An H atom (neighbours In at 1.73 Å (which has 4 O), Zn at 1.88 Å (3 O); nearest O at 2.44 and 2.50 Å) at an O vacancy holding two H (charge 0; as two H on metals; the missing O was bonded to 1 In and 3 Zn; nearest metals Zn at 1.8 Å, In at 2.1 Å, Zn at 2.1 Å, Zn at 2.6 Å and Zn at 3.5 Å) in amorphous In-Ga-Zn oxide (In:Ga:Zn = 1:1:2) was studied in r2SCAN (remark: such values missed their lab check, which had only other elements; a learned potential made the glass), where its ²H QCC (C_Q) equals 0.060 MHz and its asymmetry ηQ of the quadrupole coupling tensor equals 0.34.
An H atom (of a hydroxyl; nearest O at 0.981 and 1.80 Å; its O has In at 2.08 Å (which has 6 O), In at 2.16 Å (5 O)) at interstitial H (charge -1; as a hydroxyl; nearest metals Ga at 2.4 Å, Ga at 2.4 Å, In at 2.6 Å, In at 2.7 Å and In at 2.9 Å) in amorphous InGaZnO4 (cooled at 3 K/ps) was studied in LAK on r2SCAN geometries (remark: such values missed their lab check, which had only other elements; a learned potential made the glass; metals trap two of the electrons, and in HSE06 such forms are almost never as stable as charge +1), where its ²H QCC (C_Q) equals 0.235 MHz and its asymmetry ηQ of the quadrupole coupling tensor equals 0.08.
An H atom (neighbours Ga at 1.60 Å (which has 3 O), In at 2.18 Å (4 O); nearest O at 2.56 and 2.65 Å) at an O vacancy holding one H (charge +1; as H on metal; the missing O was bonded to 2 In and 1 Ga; nearest metals Ga at 1.8 Å, In at 2.2 Å, In at 2.4 Å, Ga at 3.4 Å and Zn at 3.5 Å) in amorphous In-Ga-Zn-O (In:Ga:Zn = 3:1:2) was studied in r2SCAN (remark: such values missed their lab check, which had only other elements; a learned potential made the glass), where its ²H QCC (C_Q) equals 0.073 MHz and its asymmetry ηQ of the quadrupole coupling tensor equals 0.22.
An H atom (of a hydroxyl; nearest O at 0.971 and 1.99 Å; its O has Zn at 1.93 Å (which has 4 O), Zn at 2.02 Å (5 O), Zn at 2.38 Å (5 O)) at interstitial H (charge -1; as a hydroxyl; nearest metals Zn at 2.4 Å, Zn at 2.4 Å, Ga at 2.5 Å, Zn at 2.6 Å and Ga at 2.8 Å) in amorphous In-Ga-Zn-O (In:Ga:Zn = 4:2:3) was studied in LAK on r2SCAN geometries (remark: such values missed their lab check, which had only other elements; a learned potential made the glass; it may ionize in a larger cell; metals trap two of the electrons, and in HSE06 such forms are almost never as stable as charge +1), where its ²H QCC (C_Q) equals 0.271 MHz and its asymmetry ηQ of the quadrupole coupling tensor equals 0.07.
Within LAK on r2SCAN geometries, an H atom (of a hydroxyl; nearest O at 1.004 and 1.72 Å; its O has Ga at 1.92 Å (which has 4 O), Zn at 2.09 Å (4 O), Zn at 2.14 Å (4 O)) at interstitial H (charge +1; as a hydroxyl; nearest metals Ga at 2.5 Å, Zn at 2.5 Å, Zn at 2.5 Å, Zn at 2.6 Å and Zn at 2.9 Å) in amorphous In-Ga-Zn-O (In:Ga:Zn = 1:1:4) (remark: such values missed their lab check, which had only other elements; a learned potential made the glass) is found to have a ²H QCC (C_Q) of 0.185 MHz and an asymmetry ηQ of the quadrupole coupling tensor of 0.02.
An H atom (of a hydroxyl; nearest O at 0.981 and 1.98 Å; its O has Ga at 2.03 Å (which has 5 O), Ga at 2.05 Å (5 O), Zn at 2.22 Å (5 O)) at interstitial H (charge +1; as a hydroxyl; nearest metals Ga at 2.4 Å, Ga at 2.4 Å, Zn at 2.4 Å, Ga at 2.7 Å and Zn at 2.9 Å) in amorphous In-Ga-Zn-O (In:Ga:Zn = 1:2:1) was studied in HSE06 on r2SCAN geometries (remark: such values missed their lab check, which had only other elements; a learned potential made the glass), where its ²H QCC (C_Q) equals 0.246 MHz and its asymmetry ηQ of the quadrupole coupling tensor equals 0.03.
An H atom (neighbours Ga at 1.69 Å (which has 3 O), Ga at 1.76 Å (3 O); nearest O at 2.67 and 2.78 Å) at an O vacancy holding two H (charge +2; as one H on metal and a hydroxyl; the missing O was bonded to 2 Ga and 1 Zn; nearest metals Ga at 1.8 Å, Ga at 1.9 Å, Zn at 2.3 Å, Zn at 2.7 Å and Zn at 3.6 Å) in a-GaZnO (Ga:Zn = 1:2) was studied in HSE06 on r2SCAN geometries (remark: such values missed their lab check, which had only other elements; a learned potential made the glass), where its ²H QCC (C_Q) equals 0.071 MHz and its asymmetry ηQ of the quadrupole coupling tensor equals 0.37.
Within LAK on r2SCAN geometries, an H atom (neighbours Ga at 1.65 Å (which has 3 O), In at 1.95 Å (5 O); nearest O at 2.52 and 2.61 Å) at an O vacancy holding two H (charge +2; as one H on metal and a hydroxyl; the missing O was bonded to 1 In and 2 Ga; nearest metals In at 2.0 Å, Ga at 2.2 Å, Ga at 2.2 Å, Ga at 3.2 Å and In at 3.3 Å) in a-InGaO (In:Ga = 1:1) (remark: such values missed their lab check, which had only other elements; a learned potential made the glass; the structure isn't a minimum in HSE06) is found to have a ²H QCC (C_Q) of 0.078 MHz and an asymmetry ηQ of the quadrupole coupling tensor of 0.21.
Within LAK on r2SCAN geometries, an H atom (neighbours In at 1.86 Å (which has 5 O), In at 2.16 Å (6 O), In at 2.45 Å (6 O); nearest O at 2.40 and 2.44 Å) at interstitial H (charge -1; as H on metal; nearest metals In at 1.9 Å, In at 2.2 Å, In at 2.5 Å, In at 2.6 Å and Zn at 3.2 Å) in amorphous In-Ga-Zn oxide (In:Ga:Zn = 4:1:1) (remark: such values missed their lab check, which had only other elements; a learned potential made the glass; usually not the lowest form at this charge; includes a lasting rearrangement of the glass) is found to have a ²H QCC (C_Q) of 0.038 MHz and an asymmetry ηQ of the quadrupole coupling tensor of 0.48.
An H atom (neighbours In at 1.87 Å (which has 4 O), In at 2.08 Å (5 O), In at 2.43 Å (5 O); nearest O at 2.54 and 2.55 Å) at an O vacancy holding one H (charge +1; as H on metal; the missing O was bonded to 4 In; nearest metals In at 2.1 Å, In at 2.2 Å, In at 2.2 Å, In at 2.4 Å and Zn at 3.5 Å) in amorphous In-Zn oxide (In:Zn = 1:1) was studied in LAK on r2SCAN geometries (remark: such values missed their lab check, which had only other elements; a learned potential made the glass), where its ²H QCC (C_Q) equals 0.039 MHz and its asymmetry ηQ of the quadrupole coupling tensor equals 0.13.
Within r2SCAN, an H atom (neighbours Ga at 1.57 Å (which has 3 O); nearest O at 2.44 and 2.56 Å) at an O vacancy holding one H (charge +1; as H on metal; the missing O was bonded to 4 Ga; nearest metals Ga at 1.8 Å, Ga at 2.1 Å, Ga at 2.2 Å, Ga at 2.3 Å and Ga at 3.4 Å) in amorphous Ga2O3 (remark: such values missed their lab check, which had only other elements; a learned potential made the glass) is found to have a ²H QCC (C_Q) of 0.079 MHz and an asymmetry ηQ of the quadrupole coupling tensor of 0.07.
An H atom (neighbours In at 1.89 Å (which has 5 O), In at 1.99 Å (4 O); nearest O at 2.38 and 2.48 Å) at interstitial H (charge -1; as H on metal; nearest metals In at 1.9 Å, In at 2.0 Å, In at 2.7 Å, Zn at 2.9 Å and In at 3.2 Å) in amorphous In-Ga-Zn-O (In:Ga:Zn = 3:1:1) was studied in r2SCAN (remark: such values missed their lab check, which had only other elements; a learned potential made the glass; usually not the lowest form at this charge; includes a lasting rearrangement of the glass), where its ²H QCC (C_Q) equals 0.034 MHz and its asymmetry ηQ of the quadrupole coupling tensor equals 0.77.
An H atom (neighbours In at 1.89 Å (which has 5 O), In at 1.93 Å (5 O), In at 2.31 Å (5 O); nearest O at 2.53 and 2.57 Å) at an O vacancy holding one H (charge +1; as H on metal; the missing O was bonded to 3 In and 1 Zn; nearest metals Zn at 1.6 Å, In at 2.1 Å, In at 2.6 Å, Zn at 3.0 Å and In at 3.0 Å) in amorphous In-Ga-Zn oxide (In:Ga:Zn = 5:1:3) was studied in HSE06 on r2SCAN geometries (remark: such values missed their lab check, which had only other elements; a learned potential made the glass), where its ²H QCC (C_Q) equals 0.040 MHz and its asymmetry ηQ of the quadrupole coupling tensor equals 0.50.
Within r2SCAN, an H atom (of a hydroxyl; nearest O at 0.978 and 1.87 Å; its O has Zn at 2.08 Å (which has 4 O), Zn at 2.13 Å (5 O), Zn at 2.16 Å (5 O)) at interstitial H (charge -1; as a hydroxyl; nearest metals Zn at 2.3 Å, Zn at 2.4 Å, Zn at 2.8 Å, Zn at 2.8 Å and In at 2.8 Å) in amorphous In-Ga-Zn-O (In:Ga:Zn = 5:1:6) (remark: such values missed their lab check, which had only other elements; a learned potential made the glass; it may ionize in a larger cell; metals trap two of the electrons, and in HSE06 such forms are almost never as stable as charge +1; includes a lasting rearrangement of the glass) is found to have a ²H QCC (C_Q) of 0.256 MHz and an asymmetry ηQ of the quadrupole coupling tensor of 0.04.
An H atom (of a hydroxyl; nearest O at 0.994 and 1.74 Å; its O has Ga at 1.91 Å (which has 5 O), In at 2.23 Å (6 O), Zn at 2.24 Å (6 O)) at interstitial H (charge +1; as a hydroxyl; nearest metals Ga at 2.3 Å, Zn at 2.5 Å, In at 2.6 Å, In at 2.9 Å and Ga at 2.9 Å) in amorphous In-Ga-Zn oxide (In:Ga:Zn = 1:3:6) was studied in HSE06 on r2SCAN geometries (remark: such values missed their lab check, which had only other elements; a learned potential made the glass), where its ²H QCC (C_Q) equals 0.207 MHz and its asymmetry ηQ of the quadrupole coupling tensor equals 0.06.
An H atom (of a hydroxyl; nearest O at 1.007 and 1.65 Å; its O has In at 2.24 Å (which has 6 O), In at 2.27 Å (6 O), In at 2.33 Å (6 O)) at interstitial H (charge +1; as a hydroxyl; nearest metals Zn at 2.2 Å, In at 2.5 Å, In at 2.5 Å, Zn at 2.7 Å and In at 2.8 Å) in a-InZnO (In:Zn = 5:1) was studied in r2SCAN (remark: such values missed their lab check, which had only other elements; a learned potential made the glass), where its ²H QCC (C_Q) equals 0.176 MHz and its asymmetry ηQ of the quadrupole coupling tensor equals 0.12.
An H atom (of a hydroxyl; nearest O at 1.007 and 1.71 Å; its O has In at 2.18 Å (which has 5 O), In at 2.25 Å (5 O), In at 2.29 Å (6 O)) at interstitial H (charge +1; as a hydroxyl; nearest metals In at 2.5 Å, In at 2.7 Å, In at 2.7 Å, Ga at 2.8 Å and Ga at 2.9 Å) in a-InGaO (In:Ga = 3:1) was studied in LAK on r2SCAN geometries (remark: such values missed their lab check, which had only other elements; a learned potential made the glass; includes a lasting rearrangement of the glass), where its ²H QCC (C_Q) equals 0.178 MHz and its asymmetry ηQ of the quadrupole coupling tensor equals 0.03.
An H atom (neighbours In at 1.84 Å (which has 5 O), In at 2.01 Å (3 O); nearest O at 2.69 and 2.73 Å) at an O vacancy holding two H (charge 0; as two H on metals; the missing O was bonded to 3 In; nearest metals In at 1.7 Å, In at 2.3 Å, In at 2.3 Å, In at 3.1 Å and In at 3.6 Å) in amorphous In-Ga-Zn-O (In:Ga:Zn = 10:1:1) was studied in LAK on r2SCAN geometries (remark: such values missed their lab check, which had only other elements; a learned potential made the glass), where its ²H QCC (C_Q) equals 0.052 MHz and its asymmetry ηQ of the quadrupole coupling tensor equals 0.37.
An H atom (neighbours Zn at 1.58 Å (which has 3 O), Zn at 1.90 Å (4 O); nearest O at 2.49 and 2.51 Å) at interstitial H (charge -1; as H on metal; nearest metals Zn at 1.6 Å, Zn at 1.9 Å, Zn at 2.4 Å, Zn at 2.4 Å and Zn at 2.9 Å) in a-InZnO (In:Zn = 1:5) was studied in LAK on r2SCAN geometries (remark: such values missed their lab check, which had only other elements; a learned potential made the glass; usually not the lowest form at this charge), where its ²H QCC (C_Q) equals 0.067 MHz and its asymmetry ηQ of the quadrupole coupling tensor equals 0.19.
Within r2SCAN, an H atom (of a hydroxyl; nearest O at 0.973 and 1.93 Å; its O has Zn at 1.97 Å (which has 4 O), Zn at 1.98 Å (4 O), Zn at 2.26 Å (4 O)) at interstitial H (charge -1; as a hydroxyl; nearest metals Zn at 2.5 Å, Ga at 2.6 Å, Zn at 2.6 Å, Zn at 2.6 Å and Zn at 2.6 Å) in a-GaZnO (Ga:Zn = 1:1) (remark: such values missed their lab check, which had only other elements; a learned potential made the glass; it may ionize in a larger cell; metals trap two of the electrons, and in HSE06 such forms are almost never as stable as charge +1; includes a lasting rearrangement of the glass) is found to have a ²H QCC (C_Q) of 0.266 MHz and an asymmetry ηQ of the quadrupole coupling tensor of 0.03.
Within r2SCAN, an H atom (of a hydroxyl; nearest O at 1.020 and 1.54 Å; its O has In at 2.16 Å (which has 5 O), In at 2.24 Å (6 O), In at 2.30 Å (6 O)) at interstitial H (charge +1; as a hydroxyl; nearest metals In at 2.3 Å, In at 2.6 Å, In at 2.7 Å, In at 2.7 Å and Ga at 3.0 Å) in amorphous In-Ga-Zn-O (In:Ga:Zn = 2:2:1) (remark: such values missed their lab check, which had only other elements; a learned potential made the glass; includes a lasting rearrangement of the glass) is found to have a ²H QCC (C_Q) of 0.153 MHz and an asymmetry ηQ of the quadrupole coupling tensor of 0.07.
Within LAK on r2SCAN geometries, an H atom (of a hydroxyl; nearest O at 0.989 and 1.87 Å; its O has In at 2.11 Å (which has 5 O), In at 2.25 Å (5 O), In at 2.31 Å (6 O)) at interstitial H (charge +1; as a hydroxyl; nearest metals In at 2.5 Å, In at 2.6 Å, Ga at 2.6 Å, In at 2.6 Å and In at 2.7 Å) in amorphous In-Ga oxide (In:Ga = 2:1) (remark: such values missed their lab check, which had only other elements; a learned potential made the glass) is found to have a ²H QCC (C_Q) of 0.219 MHz and an asymmetry ηQ of the quadrupole coupling tensor of 0.07.
An H atom (of a hydroxyl; nearest O at 1.004 and 1.65 Å; its O has Zn at 1.96 Å (which has 3 O), Ga at 1.96 Å (5 O), Zn at 2.24 Å (5 O)) at interstitial H (charge -1; as a hydroxyl; nearest metals Ga at 2.4 Å, Zn at 2.4 Å, Zn at 2.6 Å, Zn at 2.7 Å and Zn at 2.9 Å) in amorphous In-Ga-Zn-O (In:Ga:Zn = 2:1:2) was studied in HSE06 on r2SCAN geometries (remark: such values missed their lab check, which had only other elements; a learned potential made the glass; metals trap two of the electrons, and in HSE06 such forms are almost never as stable as charge +1; includes a lasting rearrangement of the glass), where its ²H QCC (C_Q) equals 0.183 MHz and its asymmetry ηQ of the quadrupole coupling tensor equals 0.08.
An H atom (neighbours In at 1.87 Å (which has 4 O), In at 2.10 Å (4 O); nearest O at 2.67 and 2.73 Å) at an O vacancy holding one H (charge +1; as H on metal; the missing O was bonded to 2 In and 1 Ga; nearest metals In at 2.1 Å, In at 2.4 Å, Zn at 2.6 Å, Ga at 2.7 Å and Zn at 3.1 Å) in amorphous In-Ga-Zn-O (In:Ga:Zn = 2:1:1) was studied in r2SCAN (remark: such values missed their lab check, which had only other elements; a learned potential made the glass), where its ²H QCC (C_Q) equals 0.038 MHz and its asymmetry ηQ of the quadrupole coupling tensor equals 0.44.